DFT results

At the GGA-PBEsol level, a neutral Ga_As center (site 1 of 4) in ordered Ga₀.₁₂₅Al₀.₈₇₅P₀.₅As₀.₅ in P1, #1 (32 atoms/cell) (remark: doubtful) shows a net spin magnetization integrated over the cell of 0.500 μ_B and a maximum site-projected spin moment of 0.071 μ_B.
According to TASK, a Ta_Pb center in altaite (PbTe) (1 in every 16 substituted) has a net spin magnetization integrated over the cell of 2.998 μ_B and a maximum site-projected spin moment of 2.044 μ_B.
At the GGA-PBEsol level, a Pt_Si center (site 4 of 5) in 15R-SiC in R3m, #160 (1 in every 35 substituted) (remark: doubtful: the moment doesn't fit the electron count, so bands are partly filled on this k-mesh) shows a net spin magnetization integrated over the cell of 1.556 μ_B and a maximum site-projected spin moment of 0.301 μ_B.
According to HSE06, a Pd_Zn center in zinc-blende ZnTe (1 in every 16 substituted) (remark: doubtful) has a net spin magnetization integrated over the cell of 0.250 μ_B and a maximum site-projected spin moment of 0.083 μ_B.
According to r²SCAN, a neutral V_As center in Cs₂AsTe₃ in P2₁/c, #14 (24 atoms/cell) has a net spin magnetization integrated over the cell of 1 μ_B and a maximum site-projected spin moment of 0.185 μ_B.
At the GGA-PBEsol level, a neutral V_H center (4-fold site) in CsNa₂H₃ in Immm, #71 (30 atoms/cell) shows a net spin magnetization integrated over the cell of 1 μ_B and a maximum site-projected spin moment of 0.017 μ_B.
According to GGA-PBEsol, a Zr_Lu center (site 2 of 2) in Lu₂ZnO₄ in C2/m, #12 (1 in every 8 substituted) has a net spin magnetization integrated over the cell of 0.944 μ_B and a maximum site-projected spin moment of 0.065 μ_B.
According to r²SCAN+D3(BJ), a Bi_Si center in thortveitite (Sc₂Si₂O₇) (1 in every 8 substituted) has a net spin magnetization integrated over the cell of 1 μ_B and a maximum site-projected spin moment of 0.357 μ_B.
According to LDA, a Bi_S center in Mg₂AgInS₄ in I4̄2m, #121 (12.5% Bi doping) (remark: doubtful) has a net spin magnetization integrated over the cell of 0.308 μ_B and a maximum site-projected spin moment of 0.152 μ_B.
According to r²SCAN, an Al_Si center in langasite-type Sr₃Fe₃Si₂NbO₁₄ (1 in every 6 substituted) (remark: not the ground state) has a net spin magnetization integrated over the cell of 44 μ_B and a maximum site-projected spin moment of 3.854 μ_B.
At the r²SCAN level, a N_O center (next to 2 Pt) in Ca₂PtO₄ in Pbam, #55 (1 in every 16 substituted) shows a net spin magnetization integrated over the cell of 1 μ_B and a maximum site-projected spin moment of 0.546 μ_B.
At the r²SCAN+rVV10 level, a neutral V_Sr center (site 1 of 2) in NaSr₂LaS₄ in P2/m, #10 (32 atoms/cell) (remark: doubtful: the moment doesn't fit the electron count, so bands are partly filled on this k-mesh) shows a net spin magnetization integrated over the cell of 1.761 μ_B and a maximum site-projected spin moment of 0.366 μ_B.